Calculated properties

When an O vacancy (charge 0; 1.5 Å into the amorphous GeO2 from the interface; nearest its centre are Ge at 1.4 Å, Ge at 1.5 Å and O at 2.4 Å) in a stack of GeO2 layer on the (001) surface of germanium is calculated with PBEsol on HSE06 geometries (remark: atoms' shifts narrowly missed their lab check; one small model of the interface), the defect-induced initial-state Ge 2p core-level shift for one atom 1.4 Å from the defect center is 0.02 eV, the defect-induced initial-state Ge 2p core-level shift for one atom 1.5 Å from the defect center is 0.15 eV, the defect-induced initial-state O 1s core-level shift for one atom 2.4 Å from the defect center is -0.08 eV, the initial-state ΔBE(O 1s) due to the defect (single atom, lower ΔBE of 2 site types 2.7 Å from defect center) is -0.19 eV, the defect-induced O 1s BE shift without final-state effects (one atom 2.7 Å from the defect center, higher signed value of the 2 site types there) is -0.12 eV and the defect-induced initial-state O 1s core-level shift for one atom 2.9 Å from the defect center is -0.09 eV.
When a Ge dangling bond (backed by two Ge and one O) with P in place of the Ge (charge 0; 0.6 Å into the Ge from the interface; nearest its centre are P at 0.0 Å, O at 1.6 Å and Ge at 2.4 Å) in a stack of SiO2 layer on the (001) surface of germanium is calculated with PBEsol on HSE06 geometries (remark: atoms' shifts narrowly missed their lab check; one small model of the interface), the defect-induced initial-state Ge 2p core-level shift for one atom 4.2 Å from the defect center is -0.01 eV and the defect-induced initial-state O 1s core-level shift for one atom 4.2 Å from the defect center is 0.21 eV.